Computed values

tetragonal LiBaAgAs2 (I-4m2, no. 119); r2SCAN; imaginary part of the dielectric constant due to interband transitions at 0.5 eV 7.4; imaginary part of the dielectric constant due to interband transitions at 0.75 eV 8.0; imaginary part of the dielectric constant due to interband transitions at 1 eV 8.0; imaginary part of the dielectric constant due to interband transitions at 1.25 eV 7.0; imaginary part of the dielectric constant due to interband transitions at 1.5 eV 7.0; imaginary part of the dielectric constant due to interband transitions at 2 eV 11
trigonal RaSr2O3 (P-3m1, no. 164); r2SCAN; calculated Eg 3.07 eV
tetragonal InSnMoO6 (P4_2nm, no. 102); r2SCAN+U; AFM–PM transition temperature TN 29 K; mean-field transition temperature TMF 38 K; TCW -38 K; magnon band width 20 meV; maximum magnon propagation speed 14 km/s; smallest spin wave velocity 7.0 km/s
monoclinic MnFe6Al3 (P2_1/m, no. 11); r2SCAN; nearest-neighbour Fe–Fe distance 2.41 Å; Fe–Al nearest-neighbor distance 2.47 Å; Mn–Al nearest-neighbor distance 2.52 Å
tetragonal Mg3Au12In (P4/mmm, no. 123); r2SCAN; plasma frequency 7.03 eV; RMS Fermi velocity 10.6 ×10⁵ m/s; ρ0λ product 10.9 ×10⁻¹⁶ Ω m²; smallest intraband plasma frequency 6.49 eV; maximum plasma frequency 7.29 eV; ρλ product along the best axis 10.3 ×10⁻¹⁶ Ω m²
Sc6CoRu (I4/mmm); r2SCAN; imaginary part of the dielectric constant due to interband transitions at 3 eV 12; imaginary part of the dielectric constant due to interband transitions at 5 eV 6.8
NaZn(SO4)F (C2/c); r2SCAN; C44 18.2 GPa; C55 37.0 GPa; C66 26.2 GPa; C15 9.0 GPa; C25 -1.3 GPa; C35 -8.2 GPa
Mo2Ga4Al3 (C2/m); r2SCAN; V/N 14.9 Å³ per atom